Calculated properties

HfF4(100), reaction HfBr* + 3 F* → Hf vacancy + HfF3Br(g) at a top Hf atom (originally bonded to 6 F), 1.52 nm² cell by rev-vdW-DF2//r2SCAN+rVV10 (remark: not checked against measurements) → E_des(etch product) 2.64 eV